Relaxed structures from a DFT study of a vacancy of Al in LaAlO3 (R-3c)

They can include metastable forms and reference structures, such as a clean host or a free molecule. Learned potentials proposed many of the starting structures, and made any amorphous part.

A periodic cell (Al31La32O96, charge +1, net moment 2 μB), relaxed in HSE06:
159
Lattice="0 0 -13.1112 0 -12.3987 4.3704 -10.7376 6.1994 4.3704" pbc="T T T"
O -1.389 -0.514 -11.946
Al -2.679 -1.486 -10.892
O -0.21 -4.63 -9.845
O -2.911 0.01 -9.799
O -1.271 -2.11 -9.742
Al -5.367 -3.097 -8.737
Al -0.013 -3.098 -8.742
Al -2.683 1.532 -8.737
O -1.415 -8.659 -7.663
O -2.511 -6.205 -7.661
La -0.033 -6.188 -7.679
O -4.106 -3.991 -7.655
La -2.683 -1.57 -7.664
O -1.41 0.601 -7.665
O -6.741 0.657 -7.697
O -7.874 3.116 -7.689
La -5.394 3.091 -7.678
O -9.459 5.296 -7.68
La -2.695 -10.815 -7.64
O -4.094 -8.371 -7.625
O -6.776 -3.686 -7.584
O -1.384 -3.71 -7.589
La -8.038 -1.54 -7.647
O -5.177 -1.532 -7.65
O -9.392 0.904 -7.573
O -4.074 0.94 -7.582
Al -2.691 -4.652 -6.636
Al -10.707 -0.014 -6.559
Al -5.364 0.009 -6.556
Al -8.066 4.644 -6.567
O -1.266 -10.253 -5.515
O -5.6 -7.751 -5.485
La -2.696 -7.773 -5.525
La -8.046 -7.748 -5.451
O -3.979 -5.571 -5.516
O -1.282 -5.308 -5.465
O -8.283 -3.108 -5.45
La -5.38 -3.09 -5.532
La -0.002 -3.106 -5.52
O -6.663 -0.921 -5.505
O -1.281 -0.946 -5.474
La -2.664 1.512 -5.458
La -8.068 1.555 -5.47
O -5.548 1.558 -5.452
O -9.343 3.732 -5.503
O -4.001 -9.933 -5.433
O -0.197 -7.778 -5.424
O -6.654 -5.257 -5.406
O -2.876 -3.122 -5.443
O -3.985 -0.656 -5.396
O -9.342 -0.618 -5.421
Al -10.736 -6.188 -4.361
Al -5.378 -6.216 -4.377
Al -0.003 -6.212 -4.361
Al -8.084 -1.536 -4.374
Al -5.387 3.093 -4.354
Al -2.683 -1.568 -4.341
La -2.698 -4.705 -3.504
O -4.066 -7.162 -3.391
O -2.458 -9.326 -3.326
O -6.77 -6.835 -3.258
La -8.08 -4.682 -3.301
O -10.508 -4.604 -3.324
O -6.828 -2.465 -3.315
O -1.397 -2.501 -3.272
O -7.847 0.006 -3.285
La -5.359 0.033 -3.29
O -2.497 -0.004 -3.28
O -9.456 2.166 -3.317
O -4.083 2.175 -3.323
La -8.061 4.629 -3.269
O -1.406 -6.802 -3.215
O -5.142 -4.644 -3.225
O -4.074 -2.227 -3.176
O -9.479 -2.125 -3.234
O -6.765 2.461 -3.23
O -10.518 4.635 -3.25
Al -2.646 -7.841 -2.295
Al -5.49 -3.048 -2.305
Al -10.726 -3.089 -2.195
Al -8.057 1.535 -2.192
Al -10.736 6.186 -2.185
O -3.957 -8.666 -1.162
O -0.186 -10.889 -1.073
O -6.663 -8.402 -1.074
O -1.241 -8.438 -1.115
La -10.727 -6.196 -1.084
O -8.218 -6.184 -1.108
O -1.862 -4.13 -1.132
O -6.486 -4.034 -1.069
O -3.159 -3.962 -1.143
O -9.267 -3.719 -1.103
O -0.246 -1.616 -1.063
La -8.077 -1.528 -1.08
O -9.344 0.625 -1.107
O -3.983 0.638 -1.134
O -6.653 0.864 -1.075
O -8.257 3.077 -1.087
La -5.365 3.098 -1.094
O -3.064 -6.589 -1.015
La -0.006 -6.256 -1.034
La -5.425 -6.23 -1.033
O -5.454 -1.655 -1.05
La -2.679 -1.451 -1.007
Al -8.049 -4.651 0.012
Al -5.367 0.002 0.013
O -1.27 -5.643 1.026
O -6.778 3.715 1.039
La -0.003 -12.363 1.076
O -1.399 -9.93 1.121
O -5.192 -7.76 1.064
La -2.661 -7.692 1.109
O -6.872 -5.608 1.106
O -9.496 -5.259 1.096
O -4.275 -5.223 1.141
La -10.708 -3.114 1.087
O -7.858 -3.094 1.074
La -5.342 -3.106 1.145
La -0.069 -3.113 1.127
O -9.455 -0.917 1.063
O -4.094 -0.85 1.091
O -6.783 -0.617 1.116
La -8.043 1.529 1.075
O -10.603 1.567 1.133
O -5.205 1.569 1.078
O -9.413 4.06 1.134
O -2.44 -2.921 1.155
Al -10.653 3.187 2.079
Al -2.684 -10.833 2.177
Al -5.411 -6.203 2.183
Al -8.053 -1.555 2.183
Al -5.4 3.108 2.163
La -2.705 -4.634 2.966
O -6.638 -7.159 3.241
O -1.267 -7.139 3.248
O -9.326 -2.487 3.237
O -6.737 2.192 3.208
O -1.287 -11.505 3.293
O -2.873 -9.313 3.292
La -0.012 -9.296 3.273
O -9.317 -6.83 3.304
O -3.96 -6.838 3.266
La -8.063 -4.656 3.281
O -5.614 -4.665 3.339
O -3.981 -2.466 3.254
O -6.644 -2.173 3.296
O -8.271 -0.007 3.285
La -5.382 0.008 3.28
O -9.538 2.41 3.352
Al -8.03 -7.745 4.363
Al -2.688 -7.733 4.352
Al -10.727 -3.122 4.366
Al -8.084 1.543 4.377
La -5.345 -6.183 5.429
O -9.453 -4.055 5.425
O -7.817 -6.187 5.453
O -10.493 -1.595 5.461
Al -8.053 -4.652 6.553
O -9.338 -5.617 7.597

A periodic cell (Al31La32O96, net moment 1 μB), relaxed in HSE06:
159
Lattice="0 0 -13.1112 0 -12.3987 4.3704 -10.7376 6.1994 4.3704" pbc="T T T"
O -1.33 -0.537 -11.89
Al -2.686 -1.473 -10.877
O -1.329 -2.403 -9.872
O -4.064 2.187 -9.931
O -2.687 -0.103 -9.62
Al -5.372 -3.088 -8.731
Al -0.001 -3.088 -8.731
Al -2.686 1.536 -8.729
O -2.686 -6.051 -7.868
O -5.381 -1.422 -7.797
O -8.073 3.228 -7.842
La -0.025 -6.188 -7.672
La -5.382 3.076 -7.652
La -2.686 -10.807 -7.639
O -4.023 -8.39 -7.565
O -1.351 -8.391 -7.564
La -2.686 -1.571 -7.639
O -6.683 0.917 -7.593
O -6.724 -3.722 -7.544
O -4.054 -3.731 -7.527
O -1.32 -3.729 -7.528
O -9.311 0.865 -7.505
O -4.025 0.901 -7.532
Al -2.686 -4.648 -6.631
Al -10.703 0 -6.557
Al -5.379 -0.004 -6.549
O -1.307 -10.213 -5.56
O -4.016 -5.565 -5.561
O -1.356 -5.564 -5.561
O -9.411 -0.922 -5.557
O -6.732 -0.92 -5.557
O -6.717 3.74 -5.565
La -2.686 -7.781 -5.507
O -6.694 -5.526 -5.536
La -5.378 -3.084 -5.509
O -4.038 -0.913 -5.52
O -1.334 -0.914 -5.52
La -2.686 1.528 -5.457
La -8.058 1.566 -5.471
O -9.396 3.771 -5.549
La -8.007 -7.72 -5.448
O -5.396 -7.882 -5.303
O -8.072 -3.242 -5.263
O -2.687 -3.222 -5.305
O -10.71 1.446 -5.273
O -5.414 1.394 -5.272
Al -10.732 -6.18 -4.355
Al -5.372 -6.219 -4.375
Al -0.001 -6.219 -4.375
Al -8.083 -1.541 -4.376
Al -5.374 3.078 -4.382
Al -2.686 -1.566 -4.335
O -2.686 -9.198 -3.505
La -2.686 -4.778 -3.487
O -10.676 -4.488 -3.473
O -8.07 0.144 -3.463
O -5.286 -4.517 -3.395
O -0.085 -4.517 -3.395
O -2.686 0.11 -3.427
O -10.728 4.777 -3.426
La -8.055 -4.685 -3.274
La -5.364 0.037 -3.271
O -1.348 -11.499 -3.162
O -4.035 -6.899 -3.241
O -1.339 -6.898 -3.241
O -9.389 -6.832 -3.196
O -6.714 -6.843 -3.206
O -6.767 -2.183 -3.171
O -9.414 -2.146 -3.193
O -6.707 2.448 -3.175
O -9.387 2.476 -3.174
O -4.034 -2.218 -3.15
O -1.339 -2.219 -3.149
Al -5.459 -3.001 -2.277
Al -2.686 -7.838 -2.233
Al -8.049 -7.744 -2.19
Al -10.71 -3.086 -2.208
Al -8.055 1.556 -2.186
Al -10.731 6.195 -2.179
O -4.055 -8.751 -1.243
O -1.317 -8.75 -1.244
O -9.288 -3.968 -1.227
O -3.338 -3.979 -1.188
O -2.033 -3.98 -1.188
O -6.722 0.602 -1.194
O -9.415 0.672 -1.165
O -4.041 0.682 -1.171
O -1.331 0.683 -1.171
O -9.378 5.281 -1.187
La -10.716 -6.197 -1.082
La -5.22 -6.234 -1.066
La -0.152 -6.234 -1.065
O -6.46 -4.05 -1.111
La -8.103 -1.52 -1.077
La -10.732 3.116 -1.138
O -2.687 -6.532 -0.995
La -2.686 -1.454 -0.987
O -8.038 -6.303 -0.936
O -10.716 -1.682 -0.933
O -5.286 -1.723 -0.898
O -0.088 -1.723 -0.898
O -8.04 2.957 -0.893
Al -8.014 -4.657 0.009
Al -5.378 0.02 0.016
O -5.376 -7.654 0.893
O -8.036 -2.972 0.899
O -5.433 1.711 0.897
La -2.686 -7.654 1.044
O -2.685 -2.801 1.036
La -0.008 -12.362 1.1
La -8.04 -7.739 1.08
O -9.429 -5.281 1.148
La -10.729 -3.123 1.089
La -5.301 -3.132 1.138
La -0.072 -3.132 1.138
La -8.056 1.515 1.096
O -4.031 -9.963 1.165
O -1.343 -9.962 1.164
O -6.8 -5.336 1.236
O -4.185 -5.306 1.167
O -1.189 -5.307 1.167
O -9.398 -0.645 1.165
O -6.722 -0.632 1.174
O -4.044 -0.539 1.221
O -9.345 4.018 1.199
Al -10.652 3.199 2.093
Al -2.686 -10.82 2.179
Al -5.407 -6.199 2.184
Al -8.061 -1.545 2.181
Al -5.401 3.113 2.162
La -2.686 -4.63 2.99
O -6.822 2.23 3.144
O -6.698 -7.123 3.184
O -4.035 -7.091 3.17
O -1.337 -7.093 3.171
O -9.392 -2.461 3.176
O -6.713 -2.427 3.191
O -4.042 -2.404 3.239
La -5.356 -9.277 3.256
La -0.017 -9.277 3.256
La -8.052 -4.633 3.27
La -5.395 0.003 3.288
O -9.649 2.15 3.26
O -2.687 -9.408 3.447
O -8.074 -0.104 3.435
O -10.698 -4.805 3.468
O -5.402 -4.753 3.468
Al -2.686 -7.718 4.341
Al -8.027 -7.74 4.364
Al -10.736 -3.122 4.359
Al -8.097 1.543 4.38
O -8.039 -6.056 5.278
O -10.733 -1.454 5.263
La -5.348 -6.188 5.439
O -6.697 -8.347 5.549
La -8.07 -1.54 5.45
O -9.405 -3.753 5.566
Al -8.055 -4.643 6.555
O -9.388 -5.599 7.547

A periodic cell (Al31La32O96, charge -1), relaxed in HSE06:
159
Lattice="0 0 -13.1112 0 -12.3987 4.3704 -10.7376 6.1994 4.3704" pbc="T T T"
O -1.487 -0.706 -11.919
La -0.052 -9.358 -9.756
O -0.183 -4.651 -9.834
O -1.314 -2.19 -9.774
O -2.892 0.002 -9.796
Al -0.01 -3.073 -8.787
Al -2.688 -7.735 -8.739
O -9.367 5.372 -7.881
O -1.433 -8.632 -7.652
La -5.338 -6.212 -7.652
O -2.495 -6.181 -7.652
La -0.004 -6.172 -7.668
O -4.121 -4.05 -7.686
O -5.139 -1.548 -7.654
La -2.659 -1.536 -7.661
O -6.779 0.61 -7.683
O -1.407 0.632 -7.656
O -7.817 3.103 -7.668
O -4.108 -8.334 -7.632
O -1.396 -3.727 -7.623
O -9.456 0.929 -7.625
O -4.098 0.942 -7.608
Al -7.92 -4.573 -6.626
Al -2.688 -4.645 -6.566
Al -5.367 -0.006 -6.561
O -9.395 3.827 -5.666
La -0.042 -12.363 -5.628
O -5.54 -7.755 -5.474
La -2.693 -7.762 -5.471
O -0.215 -7.718 -5.451
O -3.953 -5.578 -5.486
O -6.615 -5.24 -5.485
O -2.907 -3.086 -5.512
La -0.003 -3.095 -5.487
O -6.654 -0.983 -5.521
O -1.269 -0.936 -5.501
O -9.301 -0.621 -5.454
O -5.607 1.541 -5.466
La -8.081 1.57 -5.497
O -1.278 -10.187 -5.431
O -3.961 -9.908 -5.413
O -1.275 -5.25 -5.439
O -8.304 -3.215 -5.398
La -5.337 -3.083 -5.444
O -3.967 -0.611 -5.434
O -9.173 -6.144 -4.645
Al -2.682 -10.843 -4.364
Al -5.371 -6.192 -4.373
Al -0.008 -6.204 -4.375
Al -2.684 -1.564 -4.388
Al -8.053 -1.536 -4.362
Al -5.374 3.091 -4.362
O -1.412 -2.555 -3.396
O -9.422 2.215 -3.384
La -5.321 -9.305 -3.279
O -2.501 -9.299 -3.256
La -0.008 -9.32 -3.268
O -4.086 -7.128 -3.306
O -1.42 -6.808 -3.252
La -2.695 -4.661 -3.283
O -5.174 -4.642 -3.279
O -6.771 -2.452 -3.293
O -4.097 -2.183 -3.281
O -7.819 0.039 -3.313
La -5.35 -0.013 -3.274
O -2.488 -0.027 -3.299
O -4.117 2.144 -3.308
O -10.523 4.645 -3.29
La -8.066 4.656 -3.279
O -6.725 -6.819 -3.235
La -8.08 -4.596 -3.204
O -10.548 -4.495 -3.153
O -9.444 -2.079 -3.212
O -6.769 2.507 -3.245
La -0.045 -0.093 -3.123
Al -2.681 -7.753 -2.184
Al -7.963 -7.732 -2.203
Al -0.008 -3.178 -2.24
Al -5.345 -3.086 -2.178
Al -8.032 1.566 -2.216
Al -10.732 -3.032 -2.14
O -1.282 -4.132 -1.162
O -0.257 -1.724 -1.208
O -9.323 0.626 -1.153
La -2.661 -10.861 -1.088
O -0.169 -10.85 -1.078
O -3.965 -8.698 -1.113
O -1.24 -8.36 -1.097
O -8.267 -6.17 -1.132
La -5.36 -6.186 -1.091
O -2.912 -6.231 -1.078
La 0 -6.218 -1.09
O -6.618 -4.015 -1.082
O -3.942 -3.72 -1.08
La -8.035 -1.522 -1.085
O -5.563 -1.537 -1.1
O -3.944 0.618 -1.12
O -6.633 0.94 -1.072
O -8.243 3.103 -1.123
La -5.36 3.095 -1.086
O -6.659 -8.361 -1.042
O -9.297 -3.64 -0.994
La -2.587 -1.499 -1.044
Al -0.012 -9.324 0.03
Al -2.688 -4.669 -0.013
Al -8.054 -4.639 0.017
Al -5.346 0.006 -0.001
Al -8.067 4.635 -0.004
O -1.482 -9.878 1.037
La -0.039 -2.968 0.95
O -5.165 -7.754 1.114
La -2.682 -7.743 1.096
O -6.794 -5.612 1.063
O -1.418 -5.605 1.065
O -9.45 -5.265 1.134
O -4.111 -5.269 1.108
La -5.353 -3.098 1.081
O -2.487 -3.137 1.08
O -9.465 -0.967 1.081
O -4.131 -0.951 1.088
O -6.797 -0.606 1.096
O -10.509 1.508 1.071
La -8.041 1.529 1.065
O -5.131 1.547 1.083
O -6.77 3.703 1.052
O -9.449 3.965 1.078
O -7.824 -3.122 1.151
Al -2.695 -10.828 2.15
Al -10.73 -6.201 2.185
Al -5.369 -6.192 2.19
Al -8.032 -1.565 2.199
Al -2.709 -1.57 2.208
O -1.302 -11.383 3.18
La -8.072 -4.679 3.246
O -3.95 -2.502 3.248
O -6.636 2.152 3.229
La -7.972 4.494 3.229
O -2.902 -9.257 3.256
O -6.647 -7.097 3.3
O -1.261 -7.123 3.264
O -9.31 -6.828 3.298
O -3.956 -6.785 3.308
O -5.593 -4.634 3.259
La -2.66 -4.643 3.261
O -9.276 -2.533 3.337
O -6.598 -2.123 3.29
O -8.25 -0.03 3.287
La -5.344 0.014 3.256
O -9.316 2.412 3.281
Al -5.36 -3.083 4.349
Al -8.052 1.526 4.364
La -2.49 -10.947 5.372
O -6.808 -3.665 5.429
La -8.064 -1.497 5.447
O -10.529 -1.567 5.466
O -7.933 -6.215 5.588
O -9.542 -4.156 5.635
Al -5.317 -9.327 6.532
Al -10.734 0.002 6.549

A periodic cell (Al31La32O96, charge -2, net moment 1 μB), relaxed in HSE06:
159
Lattice="0 0 -13.1112 0 -12.3987 4.3704 -10.7376 6.1994 4.3704" pbc="T T T"
La -0.043 0.01 -9.96
O -1.224 -7.168 -9.829
La -2.678 -4.661 -9.832
O -0.188 -4.669 -9.808
O -3.929 -2.53 -9.817
O -1.266 -2.205 -9.824
O -2.894 -0.03 -9.756
La 0 -9.455 -9.748
Al -2.675 -7.755 -8.74
Al -5.37 -3.107 -8.736
Al -0.031 -3.098 -8.745
Al -2.687 1.546 -8.73
O -2.486 -6.185 -7.665
O -5.167 -1.547 -7.654
O -7.802 3.094 -7.66
La -5.337 3.082 -7.666
O -1.444 -8.666 -7.628
O -4.126 -8.332 -7.637
La -5.359 -6.21 -7.641
O -4.132 -4.048 -7.622
O -1.434 -3.709 -7.631
La -2.673 -1.541 -7.635
O -6.81 0.598 -7.634
O -1.442 0.634 -7.615
O -9.493 0.958 -7.641
O -4.126 0.952 -7.624
O -9.509 5.105 -7.416
Al -8.004 -4.649 -6.56
Al -10.734 -0.016 -6.55
Al -2.676 -4.658 -6.545
Al -5.363 -0.005 -6.549
O -3.937 -9.923 -5.451
La -2.686 -7.778 -5.471
O -9.126 -5.595 -5.477
O -1.226 -5.256 -5.476
O -6.511 -5.242 -5.527
O -2.876 -3.115 -5.455
O -1.251 -0.964 -5.49
O -6.603 -0.947 -5.461
O -9.27 -0.6 -5.482
O -3.925 -0.622 -5.472
La -8.043 1.527 -5.486
O -9.311 3.745 -5.549
O -1.258 -10.233 -5.436
O -5.561 -7.77 -5.444
O -0.203 -7.747 -5.44
O -3.885 -5.627 -5.442
O -8.219 -3.096 -5.436
La -5.355 -3.092 -5.448
O -5.572 1.537 -5.445
La -2.646 1.527 -5.449
Al -5.365 -6.201 -4.377
Al -0.004 -6.201 -4.376
Al -2.673 -1.556 -4.365
Al -8.044 -1.54 -4.366
O -2.506 -9.284 -3.289
O -6.852 -6.777 -3.316
O -1.458 -6.788 -3.276
O -5.173 -4.651 -3.281
La -8.144 -4.644 -3.318
La -2.693 -4.643 -3.272
O -6.811 -2.482 -3.257
O -1.432 -2.514 -3.302
O -4.131 -2.167 -3.295
La -10.736 0.006 -3.293
O -7.839 0.033 -3.31
La -5.348 -0.023 -3.263
O -2.506 -0.006 -3.306
O -4.141 2.148 -3.262
O -9.461 2.204 -3.329
O -6.803 2.524 -3.274
O -10.549 4.653 -3.308
O -4.154 -7.143 -3.242
O -10.52 -4.532 -3.188
O -9.473 -2.094 -3.248
Al -7.936 -7.757 -2.162
Al -2.687 -7.759 -2.179
Al -5.356 -3.098 -2.177
Al -8.038 1.558 -2.202
Al -2.709 1.563 -2.209
Al -10.731 6.194 -2.178
Al -10.728 -3.064 -2.148
O -0.162 -10.858 -1.084
O -3.907 -8.731 -1.084
O -6.578 -8.357 -1.098
O -1.222 -8.369 -1.127
O -8.209 -6.198 -1.075
La -5.36 -6.17 -1.085
O -2.889 -6.237 -1.063
O -1.251 -4.122 -1.114
O -6.595 -4.037 -1.067
O -3.918 -3.727 -1.108
O -0.154 -1.714 -1.126
O -5.569 -1.557 -1.079
La -8.038 -1.547 -1.09
O -9.299 0.599 -1.128
O -3.941 0.588 -1.089
O -6.611 0.931 -1.107
La -10.735 3.12 -1.085
O -8.239 3.077 -1.086
La -5.359 3.083 -1.077
O -9.282 -3.669 -1.042
La -2.537 -1.48 -1.009
Al -5.355 -9.305 0.006
Al -2.699 -4.67 -0.007
Al -8.051 -4.648 0.006
Al -5.366 -0.004 0.007
Al -8.048 4.643 -0.01
O -1.472 -9.881 1.044
La -0.07 -3.084 1.009
La -2.55 1.46 1.031
La -2.669 -7.753 1.105
La -8.062 -7.727 1.111
O -5.157 -7.743 1.078
O -6.807 -5.589 1.115
O -1.448 -5.589 1.115
O -9.481 -5.256 1.104
O -4.138 -5.263 1.09
La -10.735 -3.125 1.102
O -7.85 -3.098 1.107
La -5.37 -3.107 1.085
O -2.53 -3.132 1.084
O -4.196 -0.957 1.148
O -9.503 -0.944 1.106
O -6.835 -0.591 1.086
O -10.529 1.543 1.063
La -8.039 1.554 1.093
O -5.167 1.558 1.073
O -6.803 3.711 1.102
O -9.469 4.027 1.078
O -1.577 -0.672 1.17
La -10.727 6.184 1.345
Al -5.364 -6.209 2.189
Al -8.046 -1.56 2.192
Al -2.727 -1.576 2.222
Al -10.727 3.044 2.161
Al -5.354 3.086 2.182
O -1.336 -11.415 3.189
O -9.275 -6.848 3.232
O -9.27 2.425 3.249
O -2.901 -9.28 3.274
O -6.601 -7.177 3.258
O -3.917 -6.804 3.271
La -8.071 -4.67 3.287
O -5.563 -4.672 3.3
O -9.282 -2.511 3.291
O -6.592 -2.163 3.263
La -10.723 -0.031 3.281
O -8.235 -0.037 3.305
La -5.364 -0.002 3.271
O -6.602 2.118 3.263
La -8.113 4.662 3.277
Al -10.735 -3.116 4.382
Al -8.043 1.538 4.369
O -7.835 -6.189 5.406
O -6.822 -3.683 5.45
O -10.546 -1.53 5.428
O -9.505 -4.034 5.506
La -8.068 -1.559 5.472

A periodic cell (Al31La32O96, charge -3), relaxed in HSE06:
159
Lattice="0 0 -13.1112 0 -12.3987 4.3704 -10.7376 6.1994 4.3704" pbc="T T T"
La -2.689 1.546 -12.004
Al -5.367 3.095 -10.924
O -1.21 -2.137 -9.888
O -2.875 0.016 -9.857
O -0.171 -4.662 -9.849
La -5.344 0 -9.826
La -0.006 0.004 -9.828
La -2.681 -4.649 -9.61
O -1.428 -8.749 -7.672
O -2.496 -6.33 -7.729
O -4.233 -3.968 -7.725
O -1.32 -3.645 -7.728
O -5.187 -1.519 -7.658
O -4.141 0.963 -7.657
O -7.839 3.104 -7.654
La -5.237 -6.118 -7.579
La -0.132 -6.127 -7.579
La -2.677 -1.701 -7.579
La -8.051 -1.541 -7.634
O -6.818 0.61 -7.643
O -1.446 0.595 -7.647
O -9.501 5.24 -7.648
Al -5.37 0.003 -6.553
O -1.222 -10.262 -5.457
O -3.917 -9.894 -5.468
O -0.177 -7.779 -5.457
La -2.686 -7.597 -5.535
O -6.641 -5.254 -5.462
La -5.232 -3.171 -5.535
La -0.127 -3.18 -5.535
La -10.727 -3.094 -5.458
O -8.269 -3.107 -5.456
O -6.602 -0.958 -5.464
O -1.222 -0.918 -5.458
O -9.279 -0.616 -5.491
La -8.061 1.531 -5.455
O -5.583 1.561 -5.468
O -9.273 3.692 -5.472
O -5.605 -7.789 -5.438
O -4.044 -5.653 -5.386
O -1.13 -5.33 -5.39
O -2.867 -2.968 -5.386
O -3.936 -0.549 -5.443
Al -2.682 -10.848 -4.372
Al -8.051 -1.549 -4.372
Al -10.696 3.12 -4.401
Al -5.405 -6.219 -4.343
Al -2.68 -1.506 -4.343
La -2.682 -4.649 -3.505
La -5.358 -9.302 -3.286
O -2.489 -9.314 -3.258
La -0.02 -9.299 -3.288
O -6.828 -6.791 -3.272
O -1.438 -6.827 -3.265
O -10.518 -4.66 -3.276
La -8.04 -4.629 -3.289
O -5.193 -4.637 -3.266
O -6.822 -2.483 -3.253
O -1.419 -2.48 -3.261
O -9.499 -2.141 -3.28
O -7.832 0.009 -3.288
La -5.374 -0.005 -3.287
O -2.466 0.013 -3.273
O -4.13 2.141 -3.278
O -9.46 2.155 -3.283
O -6.8 2.504 -3.276
O -10.496 4.69 -3.306
O -4.153 -7.161 -3.226
O -4.125 -2.118 -3.23
Al -8.051 -7.749 -2.187
Al -2.684 -7.748 -2.185
Al -10.731 -3.102 -2.191
Al -5.365 -3.098 -2.185
Al -8.046 1.552 -2.183
La -2.675 -10.844 -1.11
O -0.195 -10.84 -1.096
O -3.915 -8.706 -1.076
O -1.234 -8.358 -1.095
O -6.6 -8.339 -1.096
O -8.262 -6.203 -1.091
La -5.341 -6.185 -1.094
O -2.866 -6.215 -1.073
La -0.022 -6.185 -1.094
O -6.614 -4.049 -1.091
O -1.232 -4.028 -1.074
O -9.283 -3.709 -1.101
O -3.942 -3.708 -1.078
La -8.05 -1.558 -1.11
O -5.575 -1.553 -1.075
La -2.682 -1.578 -1.094
O -0.193 -1.545 -1.09
O -9.238 0.586 -1.068
O -3.915 0.589 -1.093
O -6.587 0.957 -1.103
O -8.259 3.099 -1.093
Al -5.365 -9.298 -0.001
Al -8.049 -4.65 -0.002
Al -2.682 -4.649 -0.002
Al -10.698 -0.023 0.028
Al -5.366 -0.001 -0.001
O -1.449 -9.887 1.089
La -8.043 -7.752 1.107
O -5.171 -7.754 1.087
La -2.682 -7.72 1.091
O -6.813 -5.606 1.077
O -1.421 -5.59 1.075
O -4.131 -5.27 1.071
O -9.493 -5.228 1.096
O -7.838 -3.097 1.088
La -5.342 -3.114 1.091
O -2.498 -3.083 1.07
La -0.023 -3.113 1.091
O -9.493 -0.966 1.103
O -4.129 -0.941 1.092
O -6.819 -0.59 1.088
O -1.448 -0.592 1.073
O -10.51 1.536 1.139
O -5.169 1.541 1.093
La -8.053 1.56 1.084
O -6.814 3.682 1.087
O -9.477 4.053 1.113
La -10.724 6.181 1.082
Al -2.682 -10.848 2.184
Al -10.734 -6.194 2.18
Al -5.367 -6.197 2.181
Al 0.001 -6.2 2.181
Al -8.051 -1.549 2.184
Al -2.68 -1.55 2.181
Al -10.735 3.098 2.186
O -1.238 -7.18 3.227
O -5.591 -4.635 3.228
O -1.234 -11.439 3.275
La -5.377 -9.28 3.285
O -2.897 -9.311 3.27
O -6.624 -7.152 3.254
O -9.287 -6.781 3.28
O -3.944 -6.818 3.257
La -8.049 -4.659 3.283
O -9.282 -2.509 3.279
O -3.925 -2.472 3.261
O -6.608 -2.132 3.264
O -8.263 -0.002 3.279
O -6.608 2.129 3.272
O -9.288 2.507 3.29
Al -2.684 -7.793 4.339
Al -5.403 -3.076 4.339
Al -8.051 -7.749 4.369
Al -10.735 -3.098 4.369
Al -8.052 1.551 4.369
Al -10.736 6.199 4.369
O -6.864 -3.685 5.435
O -10.526 -1.545 5.442
O -4.141 -8.38 5.455
O -7.843 -6.198 5.46
O -9.514 -4.056 5.47
O -9.488 0.95 5.458
Al -8.055 -4.651 6.55
La -8.058 -7.745 7.631
O -9.301 -5.602 7.644
